compound, system, method, remark, result
bilayer of MoSSe (Se-Mo-S from the bottom) on MoSe2 sliding from AbA BcB to AbA CaC stacking, "stacking listed bottom to top, anions in uppercase, layers strained to a common in-plane lattice constant", LDA, not checked against measurements; the LDA lacks long-range dispersion, interlayer E_bind for AbA CaC stacking 12.76 meV Å⁻²
reaction Ru(chd)(CO)2* → Ru(chd)(CO)* + CO* on Ru(10-15), "chd: 1,3-cyclohexadiene", harmonic transition-state theory on r2SCAN+rVV10//rev-vdW-DF2, the same calculation in rev-vdW-DF2 missed its lab check on barriers, "log10 of the forward rate constant in s⁻¹ at 200 °C 11.6; log10 of the forward rate constant in s⁻¹ at 300 °C 11.9; log10 of the forward rate constant in s⁻¹ at 400 °C 12.0; common logarithm of the rate constant of the back reaction in s⁻¹ per site, at 300 °C and unit coverages 9.8"
a-InGaZnO₄ obtained at a quenching rate of 270 K ps⁻¹, "Zn atom (bonded to 5 O; to 3 O without the defect; 2.26 Å from the defect) at an O vacancy holding one H (charge +1; as H on metal; the missing O was bonded to 1 In and 3 Zn; nearest metals Zn at 1.9 Å, Zn at 2.3 Å, In at 2.6 Å, Zn at 2.9 Å and Ga at 3.2 Å)", HSE06 on r2SCAN geometries, such values missed their lab check; a learned potential made the glass; includes a lasting rearrangement of the glass, ⁶⁷Zn C_Q 28.6 MHz
Si₀.₅Ge₀.₅(100)-(2×1) with its dimer atoms each bearing one F, "etch step (*Ge)SiF3 + HF(g) → *GeH + SiF4(g) (HF breaking the last Si-Ge back bond; once the site has reacted with 2 F2), reactant-state bonds at one Si centre: r(Si–F) = 1.56/1.59/1.59 Å, r(Si–Ge) = 2.36 Å, cell area = 1.22 nm²", RPBE//r2SCAN+rVV10, r2SCAN+rVV10 missed its lab check on barriers; a higher saddle may lie on the way; one random arrangement of the alloy; other bonds change too; the saddle covers only a later part of the step, Ea from the initial state of the path 2.18 eV; ETS relative to the separated reactants 0.79 eV
gas-phase reaction CH3NHCH2CH2N(CH3)CH3 → CH3NHCHCH2 + HN(CH3)2, -, transition-state theory on ωB97M(2)//PBE0-D3(BJ) with Lindemann falloff, the same calculation in ωB97M-V missed its lab check on main-group rates, log10 k (s⁻¹) at 300 °C in 100 Pa N₂ -11.0
polar orthorhombic (Pca21) Hf₀.₅Zr₀.₅O₂ with Mg on 3.12% of the cation sites and compensating vacancies on 1.56% of the O sites, "uniform cation-plane-crossing switching path through Pbcm (oxygen crosses), (001) film, ε_biax = 0%, one quasirandom Zr₁₆Hf₁₅MgO₆₃ cell", PBEsol, the same calculation in r2SCAN+rVV10 missed its lab check; real films switch at far lower fields, "intrinsic coercive field for forward switching, from the steepest slope of the energy path 16.2 MV/cm; intrinsic coercive field from the maximum slope of the switching path, backward 16.1 MV/cm"
gaseous BCl(OMe), name: chloro(methoxo)boron, ωB97M-V without VV10//ωB97X-D3(BJ), not checked against measurements, static electronic polarizability (αxx + αyy + αzz)/3 7.49 Å³
cyclo[CH2CH2CH2CH2CHCH] adsorbed on Si/Ti-terminated C54-TiSi2(131) (axes a < b < c), -, optB88-vdW//rev-vdW-DF2, the same calculation in rev-vdW-DF2 missed its lab check, E_ads (negative if bound) -1.18 eV; formation energy ΔEf with respect to gaseous CH₄ and H₂ 4.03 eV
AbbA CbA structure of the antiparallel (AP) bilayer with SnSe₂ above GaSe, "stacking listed bottom to top, anions in uppercase, layers strained to a common in-plane lattice constant", LDA, not checked against measurements, calculated VBM–CBM gap 0.45 eV
4H-SiC (P63mc) with Te on 6.25% of the Si sites (3.0×10²¹ cm⁻³), "periodic array of neutral dopants, site beside 4 C (quasi-cubic), at the undoped r2SCAN lattice, site symmetry m, no spin-orbit coupling", HSE06 on r2SCAN geometries, not checked against measurements; its carriers are neither clearly free nor bound; the conduction band edge is ill-defined, shift on doping of the fourth-lowest level into which the conduction band edge splits (majority spin) 0.040 eV; spectral weight of the fourth-lowest level into which the conduction band edge splits (majority spin) 20 %
(111) surface of silicon with one H atop every top-layer Si atom, "etch step (*Si)SiF3 + F2(g) → *SiF + SiF4(g) (F2 breaking the last Si-Si back bond; once the site has reacted with 2 HF), 1.15 nm² slab cell", HSE06-D3(BJ)//r2SCAN+rVV10, not checked against measurements, reaction energy from the separated reactants to the separated products -7.89 eV
Si₂₇C₁₈O₄₅H₅₄ model of organosilicate glass (SiCOH) with a methyl-to-silicon ratio of 2:3, "reaction Si-CH3 + H2O → Si-OH + CH4 of one molecule with one Si-CH3 bond, single site chosen for a low-energy transition state: bond length 1.83 Å, Si under attack with 3 O and 1 C neighbors, departing C with 3 H and 1 Si neighbors and angles to the bond of 111°, 111° and 111°", r2SCAN on r2SCAN+rVV10 geometries, not checked against measurements; the glass is a bond-switching model, initial-state energy (molecule next to the bond) referenced to the free gas and the bare glass -0.22 eV
"antisite Al (Ta site, 1.3 Å deep) in Al-terminated Al₃Ta(110)", -, RPBE on rescaled rev-vdW-DF2 geometries, the same calculation in rev-vdW-DF2 missed its lab check on pure metals, reaction energy ΔE for host + Al(s) → Al-substituted host + Ta(s) 1.41 eV; E_segr from a like site at 4.0 Å depth to this site (negative if exothermic) -0.46 eV
reaction Rh(CH2CHCCH2)(Cp)* → Rh(Cp)* + CH2CHCCH2* on Rh(211), -, harmonic transition-state theory on RPBE//rev-vdW-DF2, -, "log10 of the forward rate constant in s⁻¹ at 200 °C 12.2; log10 of the forward rate constant in s⁻¹ at 300 °C 12.3; log10 of the forward rate constant in s⁻¹ at 400 °C 12.4; common logarithm of the rate constant of the back reaction in s⁻¹ per site, at 300 °C and unit coverages 11.2"
gas-phase reaction MgCp(OH) → MgCp + OH, -, r2SCAN-D4//PBE0-D3(BJ), not checked against measurements, BDE_298 436.6 kJ mol⁻¹
F interstitial in an electrode/dielectric/electrode stack of amorphous HfO₂ between TiN(001), "interface #1, 1.7 Å from the electrode's outermost atomic layer, 8.6×10¹³/cm²", LAK, one site in one model; includes a wider rearrangement of the stack; only its sign was checked against measurements, shift in electron barrier height (positive if the EWF increases) 0.25 eV
"indium gallium oxide (amorphous, 1 In per 2 Ga)", "O atom (bonded to 2 In and 1 Ga; 1.99 Å from the defect) at an O vacancy (charge +2; the missing O was bonded to 4 In; nearest metals In at 2.0 Å, In at 2.2 Å, In at 2.5 Å, Ga at 3.2 Å and In at 3.5 Å)", LAK on r2SCAN geometries, such values missed their lab check; a learned potential made the glass; includes a lasting rearrangement of the glass, C_Q(¹⁷O) 4.34 MHz
"Mg–Os pair (neutral atoms, isolated)", "Φ = V/VC, with VC the bare-nucleus Coulomb repulsion, lowest electronic state found", scalar-relativistic r2SCAN, not checked against measurements, screening function at r = 0.6 Å 0.0332; screening function at r = 0.7 Å 0.0228; screening function at r = 0.8 Å 0.0161
SiHF₂* → SiF₂* + H* on Ir(111), -, RPBE//rev-vdW-DF2, not checked against measurements, ΔEr (each adsorbed species calculated separately) -0.93 eV
aqueous [Ce(C2H4NO2)(H2O)7]²⁺, "tricapped trigonal prismatic, doublet, ligand bound by 2 carboxyl O; ligand, in any protonation state: glycinate", ωB97M-V/SMD//B3LYP-D4 with no outer waters, -, intrinsic atomic orbital (IAO) charge of the Ce atom 1.48 e; intrinsic atomic orbital charge on the glycinate ligand -0.60 e; IAO group charge averaged over the water ligands 0.16 e; IAO partial charge of the most positively charged hydrogen atom 0.429 e; spin population on Ce 1.01
Al(N(CH₃)₂)3 adspecies on the (110) surface of Al/Rh-terminated RhAl, -, r2SCAN+rVV10//rev-vdW-DF2, the same calculation in rev-vdW-DF2 missed its lab check, "E_ads (negative if bound) -2.90 eV; formation energy ΔEf with respect to solid aluminum and gaseous CH₄, NH₃ and H₂ 2.82 eV"
pristine RuAl(110), "N atom (bonded to H and 2 C, and to Ru of the surface) of intact adsorbed HNEtMe, at a coverage of 1.00/nm²", RPBE ΔSCF on r2SCAN+rVV10 geometries, "its lab check passed, but had no case like this", "N 1s BE (vs. EF, one-point calibration to experiment) 400.06 eV"
gaseous CH3CH2CH2CO, -, ωB97M-V//ωB97X-D3(BJ), not checked against measurements, adiabatic ionization energy 6.59 eV
"Cu (111), bare", "reaction Hf(MeCp)2Me(OMe) → Hf(MeCp)2(OMe)* + Me* (Hf(MeCp)2Me(OMe) = methoxo(methyl)bis(methylcyclopentadienyl)hafnium) at a full inhibitor layer of acetic acid (bound by AcOH → C2H3O2* + ½ H2; 6.7 per nm²), less one molecule per cell,, surface cell area 1.48 nm², p = 10 Pa", transition-state theory on optB88-vdW//r2SCAN+rVV10, "not checked against measurements; a product has no bond to the surface, and might desorb; an unconfirmed saddle; the inhibitors move aside, over an unknown barrier; the product can fall back, so it assumes a further step that takes 1 s; with estimated vibrations", "log10 of the net turnover frequency in s⁻¹ at 150 °C, neglecting competing reactions -20.2; log10 of the net turnover frequency in s⁻¹ at 250 °C, neglecting competing reactions -19.3; log10 of the net turnover frequency in s⁻¹ at 350 °C, neglecting competing reactions -18.6"
AlN, "Ir incorporated on the Al sublattice, q = +2, defect density 1×10²⁰ cm⁻³, without phonon-carrier scattering", HSE06 (partly with r2SCAN force constants) + T-matrix and Boltzmann transport, "the same calculation in r2SCAN missed its lab check on dopants that give free carriers; the defect's scattering is probably a little low; from a small supercell, whose images affect the defect strongly", average phonon-defect scattering rate at 2 THz due to force-constant changes only 0.81 ns⁻¹; average phonon-defect scattering rate at 3 THz due to force-constant changes only 6.7 ns⁻¹; average phonon-defect scattering rate at 4 THz due to force-constant changes only 61 ns⁻¹; average phonon-defect scattering rate at 6 THz due to force-constant changes only 57 ns⁻¹; average phonon-defect scattering rate at 8 THz due to force-constant changes only 93 ns⁻¹; average phonon-defect scattering rate at 12 THz due to force-constant changes only 91 ns⁻¹
amorphous Si₄₀O₄₀N₁₈C₁₀H₁₄ cell representing SiOCN with 11 at.% H, "reaction Si-O + H2 → Si-H + H-O of one molecule with one Si-O bond, at the product geometry following scission of a representative 1.63 Å bond in a 160° Si–O–Si linkage, attacked Si originally attached to 3 O and 1 C, leaving-group O to 2 Si", r2SCAN+rVV10, the glass is a bond-switching model, atoms-in-molecules (AIM) charge on the Si undergoing attack 3.04 e; Bader effective charge of the departing O atom -1.45 e; Bader charge q of the attacking H from the incoming molecule -0.67 e; Bader effective charge of the H atom that undergoes transfer 0.64 e
W on Se's site in free-standing monolayer WSe2 (2H) under 2% biaxial tension, -, r2SCAN+rVV10, not checked against measurements, "formation energy when neutral (from bcc W and solid Se) 6.31 eV; ΔEf, neutral charge state, W-rich conditions 5.51 eV; ΔEf, neutral charge state, Se-rich conditions 7.89 eV"
wurtzite GaN with Lu on 16.7% of the cation sites, "(0001) film at +1% biaxial strain, one quasi-random Ga40Lu8N48 cell", PBEsol, not checked against measurements, unit-cell dimension a 3.301 angstrom; c 5.197 angstrom
amorphous In-Ga-Zn oxide (In:Ga:Zn = 5:1:6), "Zn atom (bonded to 4 O; 2.76 Å from the defect) at an O vacancy (charge 0; the missing O was bonded to 1 In, 1 Ga and 2 Zn; nearest metals Ga at 1.5 Å, In at 2.0 Å, Zn at 2.1 Å, Zn at 2.8 Å and Zn at 2.9 Å)", r2SCAN, not checked against measurements; a learned potential made the glass; with the core hole its sign may differ, "initial-state Zn 1s core-level binding energy shift relative to the Zn average in the defect-free film 0.10 eV; Zn 1s BE shift (initial state only, same atom, defective minus pristine) 0.06 eV"
an isolated pair of neutral Ne and La atoms, "lowest electronic state found, classical scattering by the repulsive part of the potential, by centre-of-mass energy", scalar-relativistic MP2, "not checked against measurements; less sure, as one determinant describes the pair poorly", cross section for momentum transfer at an energy of 100 eV 3.52 Å²; cross section for momentum transfer at an energy of 300 eV 2.10 Å²; cross section for momentum transfer at an energy of 1000 eV 1.07 Å²; cross section for momentum transfer at an energy of 3000 eV 0.498 Å²
"hydroxylated α-cristobalite SiO₂(101) (single silanols, 4.9 OH/nm²)", "Sn atom (in C6H18N3Sn; bonded to 3 N, and to O of the surface) of the adsorbed product of the step O-H* + Sn(NMe2)4 → O-Sn(NMe2)3* + HNMe2, at a coverage of 0.61/nm²", PBEsol ΔSCF on r2SCAN+rVV10 geometries, "its lab check passed, but had no case like this; its calibration, in a metal, may not carry over; the product may have lower forms", tin 3d5/2 ionisation energy referred to the adsorbate-free surface's vacuum level after calibration against a single measured line 492.62 eV
a-SiCN:H with 39 at.% H (modeled as Si₃₆N₂₂C₂₈H₅₄), "reaction Si-N + H2O → Si-OH + H-N of one molecule with one Si-N bond, one typical 1.77 Å Si–N bond, bonded neighbours: 1 N and 3 C for the target Si, 3 Si for the outgoing N, whose back-bonds lie at 113° and 119° to the bond", r2SCAN on r2SCAN+rVV10 geometries, "barely checked against measurements; the glass is a bond-switching model; probably about 0.2 eV too low, to judge by coupled cluster on molecules", transition-state energy relative to the gas-phase molecule and pristine glass 1.84 eV; activation barrier ΔE‡ referenced to the molecule's most stable precursor state at the bond 2.16 eV